compound	method	remark	result
amorphous Hf0.46Mg0.36Zr0.18O1.64	r2SCAN with HSE06's shift	a learned potential made the glass	calculated E_g (Tauc) 5.45 eV; refractive index at 633 nm 1.997
amorphous Y53Hf47 oxynitride with 26% N	r2SCAN with HSE06's shift	a learned potential made the glass	calculated E_g (Tauc) 3.70 eV; refractive index at 633 nm 2.215
amorphous silicon yttrium oxynitride (Si0.6Y0.4O1.015N0.523)	r2SCAN with HSE06's shift	a learned potential made the glass	calculated E_g (Tauc) 4.83 eV; refractive index at 633 nm 1.894
amorphous Zr60Y40 oxide	r2SCAN with HSE06's shift	a learned potential made the glass	calculated E_g (Tauc) 5.17 eV; refractive index at 633 nm 2.107
amorphous Nb0.9Al0.1O2.4	r2SCAN with HSE06's shift	a learned potential made the glass	calculated E_g (Tauc) 4.17 eV
amorphous Ti0.6Zr0.33Te0.07Ox	r2SCAN with HSE06's shift	a learned potential made the glass	calculated E_g (Tauc) 4.07 eV; refractive index at 633 nm 2.304
amorphous silicon zirconium oxynitride (Si0.92Zr0.08O1.53N0.313)	r2SCAN with HSE06's shift	a learned potential made the glass	calculated E_g (Tauc) 4.93 eV; refractive index at 633 nm 1.632
amorphous hafnium silicon aluminum oxynitride (Hf0.56Si0.27Al0.17O1.748N0.112)	r2SCAN with HSE06's shift	a learned potential made the glass	calculated E_g (Tauc) 5.11 eV; refractive index at 633 nm 1.920